crystal; system; functional; remark; thermodynamically stable charge state with EF at the valence band maximum of amorphous ZrO2 [e]; stable charge state with the Fermi level at the conduction band minimum of a-ZrO2 [e]
O-deficient site (V_O) with added Cl close to the a-ZrO2/a-Al2O3 interface; 0.1 Å from interface 1 on the amorphous Al2O3 side; r2SCAN; "one site in one model; shallow levels aren't counted"; 1; 0.00